Ga₂Se (P-3m1) by r2SCAN+rVV10 -> density 5.94 g cm⁻³, signed distance to the hull of all other phases (positive above) 212 meV/atom, atomization energy per atom 3.16 eV atom⁻¹, N(EF) 0.28 per eV per atom; vs experiment: Ga2Se (phase not stated): density = 5.02 g/cm³
Sn₃InMgLiCs₂ (C2/m) by r2SCAN meta-GGA -> density 4.04 g cm⁻³, signed distance to the hull of all other phases (positive above) 68 meV/atom, atomization energy per atom 2.39 eV atom⁻¹
Sr2NbMoO6 (P21/c) by r2SCAN meta-GGA -> density 5.89 g cm⁻³, signed distance to the hull of all other phases (positive above) 1 meV/atom, atomization energy per atom 6.19 eV atom⁻¹
YInTiO5 (Cmc21) by r2SCAN meta-GGA -> density 5.60 g cm⁻³, signed distance to the hull of all other phases (positive above) 99 meV/atom, atomization energy per atom 6.17 eV atom⁻¹